| crystal | case | functional | remark | quadrupole coupling C_Q of ⁶⁷Zn [MHz] |
|---|---|---|---|---|
| amorphous gallium zinc oxide with an atomic Ga:Zn ratio of 1:1 | Zn atom (bonded to 4 O at 1.92 to 2.22 Å) (the lower in coupling of 2 such), defect-free, quenched sample 5 | LAK on r2SCAN geometries | such values missed their lab check; a learned potential made the glass | 28.1 |
| amorphous indium zinc oxide with an atomic In:Zn ratio of 1:2 | Zn atom (bonded to 4 O at 1.89 to 2.03 Å) (the higher in coupling of 2 such), defect-free, quenched sample 7 | r2SCAN with semicore states | such values missed their lab check; a learned potential made the glass; the sign means little, as η is near 1 | 16.6 |
| amorphous phase of In-Ga-Zn-O with 2:1:3 cation stoichiometry | Zn atom (bonded to 4 O; 3.34 Å from the defect) at interstitial H (charge -1; as H on metal; nearest metals Zn at 1.7 Å, In at 1.8 Å, Zn at 2.7 Å, Zn at 2.8 Å and Zn at 3.0 Å) | HSE06 on r2SCAN geometries | such values missed their lab check; a learned potential made the glass; usually not the lowest form at this charge; includes a lasting rearrangement of the glass | -19.9 |
| amorphous gallium zinc oxide with an atomic Ga:Zn ratio of 1:5 | Zn atom (bonded to 4 O; 3.56 Å from the defect) at interstitial H (charge -1; as H on metal; nearest metals Zn at 1.7 Å, Zn at 1.8 Å, Zn at 2.8 Å, Zn at 3.3 Å and Zn at 3.4 Å) | LAK on r2SCAN geometries | such values missed their lab check; a learned potential made the glass; usually not the lowest form at this charge | 26.4 |
| amorphous gallium zinc oxide with an atomic Ga:Zn ratio of 1:2 | Zn atom (bonded to 5 O; 3.61 Å from the defect) at an O vacancy holding one H (charge +1; as H on metal; the missing O was bonded to 1 Ga and 2 Zn; nearest metals Ga at 1.7 Å, Zn at 1.9 Å, Zn at 3.3 Å, Zn at 3.3 Å and Ga at 3.3 Å) | LAK on r2SCAN geometries | such values missed their lab check; a learned potential made the glass | 10.8 |
| amorphous In-Zn oxide (In:Zn = 1:5) | Zn atom (bonded to 2 O and 1 H; to 4 O without the defect; 1.73 Å from the defect) at interstitial H (charge -1; as H on metal; nearest metals Zn at 1.7 Å, Zn at 1.7 Å, Zn at 1.9 Å, Zn at 3.1 Å and Zn at 3.2 Å) | LAK on r2SCAN geometries | such values missed their lab check; a learned potential made the glass; usually not the lowest form at this charge | 47.8 |
| amorphous phase of In-Ga-Zn-O with 1:3:6 cation stoichiometry | Zn atom (bonded to 4 O; 3.76 Å from the defect) at an O vacancy holding one H (charge +1; as H on metal; the missing O was bonded to 2 Ga and 2 Zn; nearest metals Zn at 1.8 Å, Ga at 1.9 Å, Ga at 2.4 Å, Zn at 2.4 Å and Ga at 3.5 Å) | HSE06 on r2SCAN geometries | such values missed their lab check; a learned potential made the glass | -27.8 |
| amorphous indium zinc oxide with an atomic In:Zn ratio of 1:3 | Zn atom (bonded to 4 O; 3.92 Å from the defect) at an O vacancy with one H 3.2 Å away (charge -1; as H on metal; the missing O was bonded to 4 Zn; the metals nearest to the vacant site are Zn at 1.5 Å, Zn at 1.6 Å, Zn at 2.0 Å, Zn at 2.7 Å and Zn at 3.2 Å) | LAK on r2SCAN geometries | such values missed their lab check; a learned potential made the glass; it may ionize in a larger cell; metals trap two of the electrons, and in HSE06 such forms are almost never as stable as charge +1 | 19.6 |